DFT results

Task: estimate the LDA result for Y+V co-substituted ZrO$_{2}$ with the tetragonal P42/nmc structure (cation-site fractions: 6.25% Y, 6.25% V) (unstressed, disorder represented by a single Zr$_{28}$Y$_{2}$V$_{2}$O$_{64}$ quasirandom cell) (remark: not checked against measurements).
Answer: theoretical band gap (counting any defect levels) 2.38 eV